crystal, case, theory, remark, quadrupole coupling C_Q of ⁶⁷Zn [MHz], field-gradient asymmetry η
amorphous InGaZnO4 with a low mass density of 5.53 g cm⁻³, "Zn atom (bonded to 4 O; 3.24 Å from the defect) at interstitial H (charge -1; as a hydroxyl; nearest metals Ga at 2.2 Å, Zn at 2.4 Å, In at 2.7 Å, Ga at 2.8 Å and Zn at 2.9 Å)", DFT-r2SCAN, "such values missed their lab check; a learned potential made the glass; metals trap two of the electrons, and in HSE06 such forms are almost never as stable as charge +1; includes a lasting rearrangement of the glass", -21.5, 0.66